outward diffusion of B at the Si-terminated NiSi2(111) surface, 2.0 B atoms/nm², from its most stable site up to 2.58 Å deep to that on the surface
functional: RPBE + harmonic transition-state theory on rescaled rev-vdW-DF2 geometries and vibrations
remark: not checked against measurements; a host atom moved far off its site; metastable, as a structure with a displaced host atom lies lower; a lower route may have been missed; a lower minimum on the inner side makes the barrier from there higher; rough, as the saddle is mainly a motion of other atoms; the saddle leads to a state with a displaced host atom
log₁₀(k/s⁻¹) at 200 °C: 9.9
log₁₀(k/s⁻¹) at 300 °C: 10.4
log₁₀(k/s⁻¹) at 400 °C: 10.8

the reaction RhCl(PF3)2* → Rh(PF3)2* + Cl* on Rh(111) precovered with 11.4 Al per nm², 1.57 nm² cell
functional: RPBE//rev-vdW-DF2
remark: the surface itself rearranges; the layer rearranges into a lower form than its reference; an adsorbed state may be short-lived; it may split as it lands; counts from the reactant's rearranged layer; the top may be too high, as its layer is in a higher form than the reactant's; the search may have missed a lower arrangement of the layer; the top lies below the separated reactants or products
reaction barrier measured from the adsorbed reactant: -0.02 eV

TiSi2 (Cmcm), Ag migration by the vacancy mechanism, on Ti's site, paired with a vacancy of Ti, axes a < c < b
functional: RPBE on r2SCAN geometries
remark: not checked against measurements
binding energy of the solute–vacancy pair (positive values mean binding): 0.27 eV

m-ZrO₂, C on the O site neighboring Ga on the Zr site (C_O–Ga_Zr), charge +3, at a 3-fold site of O, C1 symmetry, local vibrational mode: the 2nd highest of 3
functional: DFT (r2SCAN)
remark: its lab check passed, but had no case like this
ω_harm: 1434 cm⁻¹
vibrational frequency in the harmonic approximation with the defect's C labelled as ¹³C rather than ¹²C: 1403 cm⁻¹

aminated m-HfO₂(001) with 3.8 bridging NH₂/nm² and 3.8 bridging OH/nm², surface Hf atom (bonded to 5 O and N, and to N of the adsorbate; 1.1 Å below the adsorbate-free surface's top heavy atom) beside intact adsorbed Hf(NMe2)4, surface concentration Γ = 0.95 nm⁻²
functional: r2SCAN ΔSCF on r2SCAN+rVV10 geometries
remark: its lab check passed, but had no case like this; the surface is metastable, as it has a lower form; at best metastable, as a reacted form is lower; less sure for a transition metal in a compound
Hf 4f7/2 core-level shift excluding final-state screening, relative to the same line of the substrate: -0.04 eV

alpha-Al2O3 (R-3c), Hg on Al's site, charge +1, spin 1, about C3 symmetry, nucleus: Al with 6 O at 1.82 to 1.97 Å, 2.9 Å from the atom with the most spin, mean of 3 alike
functional: DD-PBE0 on HSE06 geometries
remark: the isotropic part lacks core polarization
a_iso(²⁷Al): -5.62 MHz
²⁷Al anisotropic hyperfine constant b (A∥ = a + 2b): 0.29 MHz

α-cristobalite SiO₂(101) surface with 4.9 single silanol groups/nm², reaction O-SiH2(NHtBu)* + H2O2 → O-SiH(NHtBu)(OH)* + H2O (oxidant's insertion; following O-H* + SiH2(NHtBu)2 → O-SiH2(NHtBu)* + tBuNH2; the grafted Si is bonded to one O of the surface), 1.63 nm² surface cell
functional: transition-state theory on rev-vdW-DF2//r2SCAN+rVV10
remark: not checked against measurements
log_10 r for barrier crossing from the gas phase (r in s⁻¹ per unoccupied site, p = 1 Torr, T = 100 °C): -2.6
log_10 r for barrier crossing from the gas phase (r in s⁻¹ per unoccupied site, p = 1 Torr, T = 200 °C): -1.8
log_10 r for barrier crossing from the gas phase (r in s⁻¹ per unoccupied site, p = 1 Torr, T = 300 °C): -1.3
log_10 r for barrier crossing from the gas phase (r in s⁻¹ per unoccupied site, p = 1 Torr, T = 400 °C): -0.9
base-10 logarithm of the forward reaction rate constant (s⁻¹) from the adsorbed complex at 100 °C: -0.7
base-10 logarithm of the forward reaction rate constant (s⁻¹) from the adsorbed complex at 200 °C: 2.0

clean Al(100) surface after addition of 6.3 O/nm², recoil ejection of O from the surface, 11.14 eV O recoil perpendicular to and away from the surface, outermost site, 3 O–Al surface bonds, cell area 1.27 nm², 0 K, one run
functional: r2SCAN molecular dynamics
force on O at 4.72 fs (positive back toward the surface): 4.02 eV/Å
force on O at 9.95 fs (positive back toward the surface): 5.63 eV/Å
force on O at 15.13 fs (positive back toward the surface): 4.44 eV/Å
force on O at 22.81 fs (positive back toward the surface): 2.43 eV/Å
force on O at 32.21 fs (positive back toward the surface): 1.26 eV/Å
force on O at 41.24 fs (positive back toward the surface): 0.84 eV/Å

RuCl4 adsorbed on Ru(0001) precovered with 7.9 CO per nm², 1.02 nm² cell
functional: rev-vdW-DF2
shortest Ru-Ru bond length at the adsorbate/surface interface: 2.64 angstrom
d(Cl_ads–Ru_surf), shortest: 2.41 angstrom
length of the longest Ru-Cl bond within the adsorbed species: 2.42 angstrom

hydroxylated hexagonal La₂O₃(0001) (10.0 OH/nm²), surface O atom (bonded to 2 H and 2 La; donating 2 H bonds to O; 0.2 Å above the adsorbate-free surface's top heavy atom) beside reacted SiH2I2 (split into H2ISi (on O) and I (on La)), surface concentration Γ = 0.83 nm⁻²
functional: r2SCAN ΔSCF on r2SCAN+rVV10 geometries
remark: its lab check passed, but had no case like this; one of several forms of this termination; the surface is metastable, as it has a lower form; other products may be lower; a little less sure, as it converged slowly
E_B(O 1s) (adsorbate-free surface E_vac = 0, calibrated to one experimental line): 536.15 eV

LiTaO₃ (R3c), brittle cleavage on a (01-12) plane containing an interstitial hydrogen layer, LiNbO3-type structure, 7.12 H per nm² or 2 per primitive cell of the plane, neutral cell, cut between atomic planes 1.03 Å apart, with Li outermost on one side and O on the other, with H in the crystal before cleaving
functional: DFT (r2SCAN)
remark: on a k-mesh that may miss the band edges
computed electronic gap (incl. any defect levels): 2.67 eV

a-HfO₂/1L-WSe₂ heterostructure, Hf atom (bonded to 6 O at 1.97 to 2.48 Å; 4.8 Å from the defect's centre; 3.5 Å into the amorphous HfO2 from the interface) at an O vacancy with added H (charge +3; 0.9 Å into the amorphous HfO2 from the interface) in a stack
functional: r2SCAN ΔSCF on HSE06+D3(BJ) geometries
remark: atoms' shifts narrowly missed their lab check; one small model of the interface; includes a wider rearrangement of the stack; an unsure alignment; atoms move off their sites; the passivant doesn't stay bonded at the defect; the frozen core made Hf's shifts 21% too large in test molecules
Hf 4f BE shift vs. the same atom without the defect: 0.70 eV

amorphous In-Zn-O with In:Zn = 2:1, O atom (bonded to 3 In; 2.93 Å from the defect) at an O vacancy (charge 0; the missing O was bonded to 2 In and 1 Zn; nearest metals In at 1.5 Å, In at 1.9 Å, Zn at 2.1 Å, Zn at 3.6 Å and In at 3.6 Å)
functional: HSE06 on r2SCAN geometries
remark: such values missed their lab check; a learned potential made the glass; includes a lasting rearrangement of the glass
C_Q(¹⁷O): 4.71 MHz

one silver atom adsorbed on a 1T-phase SnS₂ monolayer
functional: rev-vdW-DF2
remark: the same calculation in r2SCAN+rVV10 missed its lab check on metal adatoms
E_b of the adatom relative to the free atom (negative = bound): -1.704 eV

interstitial-type O defect near the boundary of non-crystalline Al₂O₃ on non-crystalline SiO₂, inside the amorphous Al₂O₃ film, 4.7 Å off interface 1, +1 state bonded to 2 aluminum and 1 oxygen, -2 state bonded to 3 aluminum
functional: hybrid DFT (HSE06)
remark: one site in one model; the glass itself may hold the carrier; includes a wider rearrangement of the stack; its depth differs with its charge; this method missed its lab check
ε(+1/0) − E_VBM, a-Al₂O₃: 0.04 eV
(+1/0) charge transition level below the CBM of amorphous Al₂O₃: 5.39 eV
ε(+1/0) − E_VBM, a-SiO₂: 0.56 eV
(+1/0) charge transition level below the CBM of amorphous SiO₂: 6.91 eV

amorphous In-Zn oxide (In:Zn = 1:3), Zn atom (bonded to 4 O; 3.92 Å from the defect) at an O vacancy (charge 0; the missing O was bonded to 4 Zn; nearest metals Zn at 1.6 Å, Zn at 1.8 Å, Zn at 1.9 Å, Zn at 2.1 Å and Zn at 3.5 Å)
functional: DFT (r2SCAN)
remark: not checked against measurements; a learned potential made the glass; with the core hole its sign may differ
Zn 1s binding energy shift in the initial-state approximation, relative to the Zn mean in the pristine film: -0.30 eV
Zn 1s BE shift (initial state only, same atom, defective minus pristine): 0.02 eV